When trigonal elemental selenium [#152] (at 4.5 GPa) is calculated with PW91 (remark: doubtful: it includes the strain energy of another functional's geometry), the enthalpy difference with respect to the C2/m structure is -76.84 meV per atom.